Simulation summary

LAK on r2SCAN geometries predicts that an In atom (bonded to 5 O; 2.51 Å from the defect) at an O vacancy holding two H (charge 0; as two H on metals; the missing O was bonded to 1 In, 1 Ga and 2 Zn; nearest metals Ga at 1.9 Å, Zn at 2.2 Å, In at 2.4 Å, Zn at 2.5 Å and Ga at 3.5 Å) in amorphous InGaZnO<sub>4</sub> generated with a cooling rate of 3 K/ps (remark: such values missed their lab check, which had only other elements; a learned potential made the glass) has a C_Q (e²qQ/h) of ¹¹⁵In of -192 MHz.